First-principles data

triclinic GaSbSSe$_{3}$ (P1, #1); PBEsol; lowest optical phonon at the zone centre (negative if imaginary): 30.73 cm⁻¹
tetragonal Y$_{2}$CuAl (P4/mmm, #123); PBEsol; lowest optical phonon at the zone centre (negative if imaginary): 105.7 cm⁻¹
MgYAu4 (F-43m); r2SCAN; lowest optical phonon at the zone centre (negative if imaginary): -32.24 cm⁻¹
tetragonal Cs$_{4}$TlI$_{4}$Cl (I4, #79), +1.6% strain applied along the [100] axis; r2SCAN; lowest optical phonon at the zone centre (negative if imaginary): 23.48 cm⁻¹
HfMoSe3Te (P3m1, no. 156), on the lattice of TiMoSe3Te; rVV10; lowest optical phonon at the zone centre (negative if imaginary): 22.31 cm⁻¹
monoclinic LiLu$_{2}$RuO$_{6}$ (P2$_{1}$/c, #14), -1.6% strain applied along the [010] axis; r2SCAN; lowest optical phonon at the zone centre (negative if imaginary): 58.95 cm⁻¹
tetragonal AgNiSn (P4$_{2}$/mmc, #131); PET-OMat-S (machine-learned potential); lowest optical phonon at the zone centre (negative if imaginary): 23.48 cm⁻¹
cubic ordered RbCl$_{0.25}$Br$_{0.75}$ (Pm$\bar{3}$m, #221), +2.4% strain applied along the [110] axis; PBEsol; lowest optical phonon at the zone centre (negative if imaginary): 30.80 cm⁻¹
V2In (I4/mmm); PBEsol; lowest optical phonon at the zone centre (negative if imaginary): 163.7 cm⁻¹
tetragonal SrAgO$_{2}$ (P4/mmm, #123), +1.6% strain applied along the [001] axis; BEEF-vdW; lowest optical phonon at the zone centre (negative if imaginary): 55.12 cm⁻¹
Mg2HfO4 (Pbam); PBEsol; lowest optical phonon at the zone centre (negative if imaginary): 82.15 cm⁻¹
trigonal Ge$_{3}$C (P3m1, #156); PBEsol; lowest optical phonon at the zone centre (negative if imaginary): 64.19 cm⁻¹
MgScCuZn (F-43m); PBEsol; lowest optical phonon at the zone centre (negative if imaginary): 108.3 cm⁻¹
SrMgYWO6 (Cm), on the lattice of CaMgYWO6; MACE-MPA-0 (machine-learned potential); lowest optical phonon at the zone centre (negative if imaginary): 97.22 cm⁻¹
triclinic Nb$_{2}$TiSnS$_{8}$ (P$\bar{1}$, #2), +1.5% strain applied along the [001] axis; rVV10; lowest optical phonon at the zone centre (negative if imaginary): -85.88 cm⁻¹
In2Al3N5 (I-4m2); PET-OMat-S+D3(BJ) (machine-learned potential); lowest optical phonon at the zone centre (negative if imaginary): 86.45 cm⁻¹
orthorhombic BaSO$_{4}$ (barium sulphate) (Cmcm, #63); r2SCAN; lowest optical phonon at the zone centre (negative if imaginary): 29.51 cm⁻¹
cubic ZrFe$_{4}$Au (F$\bar{4}$3m, #216), ε$_{biax}$ = -1.5% in the (001) plane; r2SCAN; lowest optical phonon at the zone centre (negative if imaginary): 114.3 cm⁻¹
orthorhombic K$_{2}$AgSb (Cmcm, #63), -1.5% strain applied along the [100] axis; r2SCAN; lowest optical phonon at the zone centre (negative if imaginary): 55.55 cm⁻¹; mean electronic relative permittivity: 6.497; long-wavelength refractive index (mean over directions): 2.549
1T-vanadium(IV) selenide, ε$_{biax}$ = +1.6% in the (0001) plane; HSE06+D3(BJ); lowest optical phonon at the zone centre (negative if imaginary): 151.8 cm⁻¹
orthorhombic FeRhCu$_{4}$ (Amm2, #38); MACE-MPA-0 (machine-learned potential); lowest optical phonon at the zone centre (negative if imaginary): 103.1 cm⁻¹
NiAs-type magnesium telluride, ε$_{biax}$ = +1% in the (0001) plane; PBEsol; lowest optical phonon at the zone centre (negative if imaginary): 92.70 cm⁻¹; mean electronic relative permittivity: 9.091; long-wavelength refractive index (mean over directions): 3.015; birefringence (extraordinary less ordinary index): 0.022
monoclinic NiPtAg$_{2}$O$_{4}$ (P2/m, #10), +3% axial strain along [010] at fixed cross-section; PET-OMat-S (machine-learned potential); lowest optical phonon at the zone centre (negative if imaginary): 10.89 cm⁻¹
delafossite copper indium oxide, +1.2% shear deformation between [0001] and [1$\bar{1}$00]; SevenNet-0 (machine-learned potential); lowest optical phonon at the zone centre (negative if imaginary): 109.8 cm⁻¹
trigonal B$_{3}$As$_{2}$Sb (P3m1, #156); PBEsol; lowest optical phonon at the zone centre (negative if imaginary): 98.32 cm⁻¹; mean lattice thermal conductivity at 300 K: 322.2 W/(m K); lattice thermal conductivity across the c axis at 300 K: 394.3 W/(m K); lattice thermal conductivity along the c axis at 300 K: 178.1 W/(m K); mean lattice thermal conductivity at 300 K with a single isotope of each element: 384.2 W/(m K)
trigonal SnGeHfO$_{6}$ (P312, #149); SOGGA11; lowest optical phonon at the zone centre (negative if imaginary): 91.26 cm⁻¹
triclinic Ba$_{2}$Ga$_{2}$TaNbO$_{10}$ (P$\bar{1}$, #2); PBEsol; lowest optical phonon at the zone centre (negative if imaginary): 56.16 cm⁻¹; mean electronic relative permittivity: 4.527; long-wavelength refractive index (mean over directions): 2.128
orthorhombic ordered Sn$_{0.125}$Ge$_{0.625}$Si$_{0.25}$ (Pmm2, #25); GFN1-xTB (tight binding); lowest optical phonon at the zone centre (negative if imaginary): 45.91 cm⁻¹
rhombohedral ordered Ge$_{0.3}$Si$_{0.7}$ (R3m, #160), ε$_{biax}$ = -0.75% in the (0001) plane; HSE06; lowest optical phonon at the zone centre (negative if imaginary): 66.19 cm⁻¹
InGa3AsBi3 (Amm2), +1% biaxial strain in the (001) plane, other dimensions held; PBEsol; lowest optical phonon at the zone centre (negative if imaginary): 27.87 cm⁻¹
ThSi2-type yttrium disilicide (I4$_{1}$/amd, #141), ε$_{biax}$ = +1.5% in the (110) plane; PET-OMat-S (machine-learned potential); lowest optical phonon at the zone centre (negative if imaginary): 89.43 cm⁻¹
BeHgMg<sub>2</sub>Te<sub>6</sub>Zn<sub>2</sub> (C2), +4.5% shear strain between [100] and [010]; PBEsol; lowest optical phonon at the zone centre (negative if imaginary): 33.16 cm⁻¹